Simulation summary

When calcium manganate (CaMnO3) (Pnma, No. 62) is calculated with r2SCAN+U, the O a-axis RMS displacement at 298 K is 0.076 Å, the r.m.s. amplitude of vibration of oxygen parallel to the b axis at 298 K is 0.074 Å and the square root of the c-axis mean-square displacement (MSD) of O at 298 K is 0.072 Å.
When SrNiOS (P4/nmm, No. 129) is calculated with r²SCAN, the square root of the c-axis mean-square displacement (MSD) of S at 298 K is 0.094 Å and the root-mean-square displacement of sulfur perpendicular to the c axis at 298 K is 0.095 Å.
We ran r²SCAN on Zn3CrN4 (Pmn21) and found that its Zn a-axis RMS displacement at 298 K is 0.078 Å, its r.m.s. amplitude of vibration of zinc parallel to the b axis at 298 K is 0.078 Å, its square root of the c-axis mean-square displacement (MSD) of Zn at 298 K is 0.078 Å, its Cr a-axis RMS displacement at 298 K is 0.057 Å, its r.m.s. amplitude of vibration of chromium parallel to the b axis at 298 K is 0.056 Å and its square root of the c-axis mean-square displacement (MSD) of Cr at 298 K is 0.057 Å.
We ran r2SCAN+U on CaLaNiFeO6 (Pc, No. 7) and found that its O a-axis RMS displacement at 298 K is 0.082 Å, its r.m.s. amplitude of vibration of oxygen parallel to the b axis at 298 K is 0.087 Å and its square root of the c-axis mean-square displacement (MSD) of O at 298 K is 0.084 Å.
When NaMg2(SO3)2(OH)·H2O (P-1) is calculated with r2SCAN+rVV10, the O a-axis RMS displacement at 298 K is 0.100 Å, the r.m.s. amplitude of vibration of oxygen parallel to the b axis at 298 K is 0.120 Å and the square root of the c-axis mean-square displacement (MSD) of O at 298 K is 0.112 Å.
When LaAgOTe (P4/nmm) is calculated with r²SCAN, the square root of the c-axis mean-square displacement (MSD) of Ag at 298 K is 0.142 Å, the root-mean-square displacement of silver perpendicular to the c axis at 298 K is 0.139 Å, the square root of the c-axis mean-square displacement (MSD) of La at 298 K is 0.090 Å, the root-mean-square displacement of lanthanum perpendicular to the c axis at 298 K is 0.078 Å, the square root of the c-axis mean-square displacement (MSD) of O at 298 K is 0.101 Å and the root-mean-square displacement of oxygen perpendicular to the c axis at 298 K is 0.085 Å.
When Ba2AlGeP (P2_1/m, No. 11) is calculated with r2SCAN+rVV10, the Ge a-axis RMS displacement at 298 K is 0.124 Å, the r.m.s. amplitude of vibration of germanium parallel to the b axis at 298 K is 0.097 Å, the square root of the c-axis mean-square displacement (MSD) of Ge at 298 K is 0.139 Å, the P a-axis RMS displacement at 298 K is 0.109 Å, the r.m.s. amplitude of vibration of phosphorus parallel to the b axis at 298 K is 0.112 Å and the square root of the c-axis mean-square displacement (MSD) of P at 298 K is 0.117 Å.
We ran r2SCAN+U on BiNi2BP2O10 (P21/m) and found that its O a-axis RMS displacement at 298 K is 0.079 Å, its r.m.s. amplitude of vibration of oxygen parallel to the b axis at 298 K is 0.084 Å and its square root of the c-axis mean-square displacement (MSD) of O at 298 K is 0.082 Å.